DFT results

At the RPBE//r2SCAN+rVV10 level, the etch step (*O)3SiF + HF(g) → (*O)2SiF2 + *OH (HF breaking the Si-O back bond) on amorphous SiO2 with an OH coverage of 4.1 nm⁻² (Si site with initial d(Si–F) = 1.58 Å and d(Si–O) = 1.60, 1.61, 1.63 Å, 1.45 nm² supercell) (remark: r2SCAN+rVV10 missed its lab check on barriers; one patch of a glass that a learned potential made; one site of one small amorphous model; the reference surface relaxed to a lower form; the surface is metastable, as it has a lower form) shows an Ea from the adsorbed state of 1.33 eV.